DFT results

formula; space group; system; theory; result
Ruddlesden–Popper Sr3Ti2O7; -; +2% biaxial strain in the (001) plane, other dimensions held; AM05; hole mass (harmonic mean over directions) 1.422 m_e
Si5Ge3; P-43m; +2.4% biaxial strain in the (111) plane; DFT-PBE; "hole mass (harmonic mean over directions) 0.151 m_e; energy relative to the unstrained cell 14.01 meV/atom; mean in-plane stress, positive in tension 4.143 GPa"